Calculated properties

At the r2SCAN with HSE06 band edges level, chlorine at an interstitial site in ordered Ga₀.₂₅Al₀.₇₅P in P4̄3m (alloy with ordered site occupancies) (remark: a lower state may be missing) shows a (+/-) thermodynamic transition level above the valence band edge of 1.39 eV and a (+/-) thermodynamic transition level below the conduction band edge of 0.92 eV.
According to rev-vdW-DF2, the reaction CCCHCHO* → CHCHCC* + O* on Rh(100) has a d(C–O) at the transition state for the bond being cleaved of 2.28 Å, a magnitude of the TS imaginary frequency with the slab atoms held fixed of 225 1/cm, a q_ads(TS), net Bader charge of -1.09 e and a change in forward activation energy on including zero-point energy of -0.06 eV.
At the RPBE ΔSCF on r2SCAN+rVV10 geometries level, a surface Ti atom (bonded to H and 5 N; 0.1 Å below the adsorbate-free surface's top heavy atom; one of 2 alike) beside intact adsorbed SiH3Cl on bare TiN(100) (coverage 0.86 per nm²) (remark: its lab check passed, but had no case like this; at best metastable, as a reacted form is lower) shows an E_B(Ti 2p3/2) − E_B(substrate Ti 2p3/2) of -0.02 eV.
According to r2SCAN with half a core hole, an O atom (neighbours In at 2.04 Å (which has 4 O), In at 2.13 Å (5 O), In at 2.16 Å (6 O)) in a-InGaZnO₄ (low density, 5.53 g/cc) (melt-quench model no. 7, without defects, 1 eV smearing, energy calibration from the experimental ZnO peak position) (remark: such values missed their lab check; a learned potential made the glass) has an O K-edge NEXAFS peak position (5th of 6) of 543.1 eV and an O K-edge NEXAFS peak position (6th of 6) of 546.2 eV.